DFT results

| compound | space group | system | method | remark | result |
|---|---|---|---|---|---|
| orthorhombic PdSiZr | Pnma, no. 62 | Y incorporated on the Zr sublattice (Y_Zr), on 1 of 8 sublattice sites | DFT (PBEsol) | - | substitution energy 0.38 eV |
| ScHf2B6 | P-31m | Zr substituting for Hf, 1 in 12 | DFT (r2SCAN) | - | reflectance at 589 nm 41.46 %; refractive index at 589 nm 3.726; extinction coefficient at 589 nm 1.768; refractive index at 193 nm 2.023; extinction coefficient at 193 nm 1.829 |
| tetragonal GaMg₄Sn | P4/mmm, no. 123 | (101) face, film thickness 11.4 Å | DFT (PBEsol) | - | surface energy 0.62 J/m² |
| Fe₂GaNi inverse Heusler alloy | - | - | DFT (r2SCAN) | - | density of states within about 0.4 eV of the Fermi level 0.515 states/eV per atom; spin polarisation near the Fermi level -29.19 %; largest spin moment on one atom 2.803 μB |
| MgCd3HgTe5 | Cm | (010) surface, 6.9 Å film | rMS-RPBEl | doubtful: it includes the strain energy of another functional's geometry | surface energy 0.17 J/m² |
| tetragonal InRuScZr | P4mm, no. 99 | (110) face, film thickness 6.8 Å | DFT (r2SCAN) | - | surface energy 1.60 J/m² |
| tetragonal Fe₃NiPt₂ | P4/mmm, no. 123 | - | hybrid DFT (HSE06) | - | density of states within about 0.2 eV of the Fermi level 0.466 states/eV per atom; spin polarisation near the Fermi level -56.06 %; largest spin moment on one atom 3.418 μB |
| CsRb2K2LiBi2 | R-3m | - | DFT (r2SCAN) | - | shear modulus (Hill average) 5.18 GPa; Young's modulus (Hill average) 13.55 GPa; elastic constant C11 25.87 GPa; elastic constant C12 7.86 GPa; elastic constant C13 2.89 GPa; elastic constant C33 26.90 GPa |
| tetragonal CuPd₂Zr | I4/mmm, no. 139 | (100) face, film thickness 7.9 Å | DFT (r2SCAN) | - | surface energy 2.06 J/m² |
| monoclinic N₆YZr₅ | C2/m, no. 12 | neutral Zr vacancy (V_Zr) (site 3 of 3), supercell of 36 atoms | DFT (r2SCAN) | - | mean outward shift of the defect site's first shell of neighbours 0.132 Å; largest shift of a host atom 0.161 Å |
| tetragonal NbPt₉Zr₂ | P4/mmm, no. 123 | neutral Nb-on-Pt antisite defect (Nb_Pt) (site 4 of 4), 24-atom supercell, elemental reference states | PET-MAD-S 1.6 (machine-learned potential) | - | defect formation energy 0.48 eV |
| B₆Nb₂Y | - | slab model of the (10-10) surface, approximately 14 Å in thickness, {11-20}-oriented in the parent hexagonal frame, chromium in place of the outermost niobium | DFT (PBEsol) | - | net moment 0.11 μB per atom |